Simulation summary

| Crystal | Space group | System | Theory | Remark | Result |
|---|---|---|---|---|---|
| diamond cubic Si | Fd-3m, no. 227 | substitutional zinc impurity adjacent to a substitutional boron impurity, charge 0, spin 1/2, about Cs symmetry, nucleus: B with 3 Si at 2.04 Å, part of the defect, 4.29 Å from the atom with the most spin | HSE06 hybrid DFT | the ground state is unsure; probably depends on the cell's size | C_Q(¹¹B) 3.89 MHz; quadrupole asymmetry parameter 0.03; atomic spin population (Voronoi partitioning) 0.009 electrons; N_p↑ − N_p↓ in the atom's PAW sphere 0.006 electrons |
| neutral loss of CHF2 on electron ionization of gaseous CF3CF2CHF2 (products: C2F5⁺ + CHF2 + 2 e⁻) | - | parent molecule: 1,1,1,2,2,3,3-heptafluoropropane | r2SCAN-D4//ωB97X-D3(BJ) | - | thermodynamic energy threshold E_thr at 0 K 12.85 eV |
| gas-phase reaction Zn(SiH3)2 → Zn(SiH3) + SiH3 | - | - | a collision-limit estimate on r2SCAN-D4//PBE0-D3(BJ) | not checked against measurements | common logarithm of an upper bound on the high-pressure-limit rate constant in s⁻¹ at 200 °C -10.4; common logarithm of an upper bound on the high-pressure-limit rate constant in s⁻¹ at 300 °C -5.3; common logarithm of an upper bound on the high-pressure-limit rate constant in s⁻¹ at 400 °C -1.8 |
| 3C-SiC (space group F-43m) doped with 1.5×10²¹ cm⁻³ Te occupying 3.12% of the C sites | - | regularly spaced neutral dopants, constrained to the pristine r2SCAN cell, no SO coupling | HSE06 on r2SCAN geometries | not checked against measurements | number of free electrons donated by each dopant atom 2; computed band gap of the pristine host 2.223 eV |
| a-InGaZnO4 at a low density of 5.24 g/cm³ | - | O atom (bonded to 1 In and 3 Zn at 1.97 to 2.22 Å), pristine structure from quench run 8 | HSE06 on r2SCAN geometries | such values missed their lab check; a learned potential made the glass | ¹⁷O quadrupole coupling constant (C_Q) -1.99 MHz |
| product complex of the vapor-phase ligand redistribution AlF3 + TiCl4 → AlClF2 + TiCl3F | - | spin-zero state | PW6B95-D3(BJ)//ωB97X-D3(BJ) | not checked against measurements | enthalpy at 298 K with respect to the infinitely separated reactants -108.4 kJ/mol |
| (0001) face of ruthenium with 25% of its hcp hollows filled by oxygen in a 2×2 superstructure | - | C atom (in C6H14NSi; bonded to 3 H and C; one of 4 alike) of reacted SiH3(NiPr2) (split into C6H14NSi (on O and Ru) and 3 × H (on Ru)), 0.99 nm⁻² coverage | r2SCAN ΔSCF on r2SCAN+rVV10 geometries | not checked against measurements; other products may be lower; the hole is probably overscreened in this small cell | C 1s core-level shift (CLS) referenced to C with 3 H and one C as neighbors in the free SiH3(NiPr2) molecule, with the surface's pre-adsorption work function added -0.54 eV; core-hole relaxation part of the work-function-corrected ΔE_B(C 1s) w.r.t. C attached to 3 H and C in gas-phase SiH3(NiPr2) (adsorbate-free surface's φ added) -1.29 eV |
| neutral Kr atom interacting with a neutral Os atom in vacuum | - | putative electronic ground state | scalar-relativistic r2SCAN | - | ε_HOMO(R = 2.4 Å) -4.42 eV; ε_HOMO(R = 2.6 Å) -4.41 eV; ε_HOMO(R = 2.8 Å) -4.49 eV; ε_HOMO(R = 3 Å) -4.60 eV; ε_HOMO(R = 3.25 Å) -4.74 eV |